DFT results

amorphous InGaZnO$_{4}$, O atom (of a hydroxyl; neighbours Ga at 1.93 Å (which has 3 O), In at 2.62 Å (6 O); H at 0.992 Å; 0.99 Å from the defect) at interstitial H (charge -1; as a hydroxyl; nearest metals Ga at 2.2 Å, Zn at 2.3 Å, Ga at 2.7 Å, Ga at 2.7 Å and In at 3.0 Å) by r2SCAN meta-GGA (remark: not checked against measurements; a learned potential made the glass; metals trap two of the electrons, and in HSE06 such forms are almost never as stable as charge +1; without the cell's charged background, about 0.2 eV higher per unit of positive charge; with the core hole its sign may differ) → initial-state O 1s binding-energy shift (relative to its element's mean in the defect-free film) 0.41 eV, initial-state O 1s binding-energy shift (relative to the same atom without the defect) 0.49 eV